Fr2CeCuCl6 in Fm-3m
functional: r2SCAN+U shifted to the HSE06 gap
refractive index in the long-wavelength limit: 1.75
electronic dielectric constant: 3.06
589 nm refractive index: 1.78
ν_d: 35
direct absorption onset at α = 1 μm⁻¹: 4.00 eV
calculated onset–gap separation (E_onset − E_gap): 0.07 eV

BiSnSe2I in P21/m, monoclinic
functional: r2SCAN+rVV10
average atomic basin volume of bismuth from Bader analysis: 23.7 Å³
average atomic basin volume of tin from Bader analysis: 31.5 Å³
average atomic basin volume of selenium from Bader analysis: 34.9 Å³
average atomic basin volume of iodine from Bader analysis: 49.4 Å³

Tl2YBiS4 in P2/m, monoclinic
functional: r2SCAN+rVV10
electron effective mass at 2° from [101]: 0.18 mₑ
electron mass parallel to the b-axis: 0.21 mₑ
electron effective mass at 8° from [10−1]: 0.78 mₑ

Rb2AgNbS4 in Fddd, orthorhombic
functional: r2SCAN+rVV10
pressure coefficient of the band gap dE_g/dP: 3.0 meV/GPa
calculated change in band gap per unit volumetric strain: -0.06 eV
calculated volume deformation potential of the minimum direct band gap: 0.20 eV
bulk modulus of elasticity: 19.3 GPa